Computed values

| formula | system | functional | remark | ground-state QTAIM charge of Hf [e] | q_Bader(Hf) with the core hole (hole charge included) [e] |
|---|---|---|---|---|---|
| hydroxylated monoclinic HfO2(-111), with 2.3 terminal OH, 2.3 bridging OH and 2.3 H2O per nm² | surface Hf atom (bonded to 6 O, and to O of the adsorbate; 1.9 Å below the adsorbate-free surface's top heavy atom) beside the adsorbed product of the step O-H* + AlMe2(OiPr) → O-AlMe(OiPr)* + CH4, coverage 0.76 per nm² | r²SCAN on r²SCAN+rVV10 geometries | the product may have lower forms | 2.68 | 2.82 |